First-principles data

An O atom (bonded to 4 In at 2.09 to 2.35 Å) in amorphous In-Ga-Zn oxide (In:Ga:Zn = 10:1:1) (defect-free, quenched sample 6) was studied in r2SCAN (remark: such values missed their lab check; a learned potential made the glass), where its ¹⁷O NMR quadrupolar coupling parameter C_Q equals -2.91 MHz and its η (EFG) equals 0.66.